{"formula": "F/a-HfO₂ at 6.7 F atoms nm⁻²", "case": "surface Hf atom (bonded to 5 O and F, and to C of the adsorbate; 3.3 Å below the adsorbate-free surface's top heavy atom) beside intact adsorbed GaMe3, at a coverage of 0.84/nm²", "xc": "r2SCAN+rVV10", "remark": "one small patch, and a learned potential made the glass; the surface is metastable, as it has a lower form", "shortest Hf–O bond length [angstrom]": 1.98, "max. Hf-O bond distance [angstrom]": 2.57, "d(Hf–F) [angstrom]": 2.11, "surface–adsorbate Hf–C bond length [angstrom]": 2.73}
{"formula": "SiBr3Cl adsorbed on Sc/Si-terminated ScSi(010) (axes c < a < b)", "xc": "rev-vdW-DF2", "shortest Cl–Sc bond length between adsorbate and surface [angstrom]": 2.86, "shortest Br–Sc bond length between adsorbate and surface [angstrom]": 2.80, "intramolecular Cl–Si bond length of the adsorbed species [angstrom]": 2.38, "r_max(Si–Br), adsorbate-internal bonds [angstrom]": 2.70}
{"formula": "amorphous GaZnO_x (Ga/Zn = 1/2)", "case": "O atom (of a hydroxyl; neighbours Ga at 1.87 Å (which has 4 O), Zn at 2.08 Å (4 O), Zn at 2.20 Å (4 O); H at 0.974 Å; 0.97 Å from the defect) at interstitial H (charge +1; as a hydroxyl; nearest metals Zn at 2.5 Å, Ga at 2.5 Å, Zn at 2.6 Å, Zn at 2.9 Å and Zn at 3.1 Å), broadening width 1 eV, energies corrected to reproduce the experimental peak in ZnO", "xc": "LAK with a full core hole on r2SCAN geometries", "remark": "such values missed their lab check; a learned potential made the glass", "oxygen K-edge photoabsorption onset (defined by σ reaching 0.25 Mb) [eV]": 533.88, "center of gravity of the O K-edge absorption from 528 to 548 eV [eV]": 539.33, "energy of the 1st of 2 peaks in the oxygen K-edge X-ray absorption spectrum [eV]": 536.7, "O K-edge photoabsorption peak location (no. 2 of 2) [eV]": 539.3}
{"formula": "ZrSiO4", "sg": "I41/amd", "case": "interstitial Co", "xc": "r2SCAN with HSE06 band edges", "remark": "a lower state may be missing; less sure for a partly filled d or f shell; the host's gap may be too narrow", "(2+/+) thermodynamic transition level above the valence band edge [eV]": 2.79, "(2+/+) thermodynamic transition level below the conduction band edge [eV]": 3.66, "(+/0) thermodynamic transition level above the valence band edge [eV]": 5.20, "(+/0) thermodynamic transition level below the conduction band edge [eV]": 1.25, "(0/-) thermodynamic transition level above the valence band edge [eV]": 5.46, "(0/-) thermodynamic transition level below the conduction band edge [eV]": 0.99}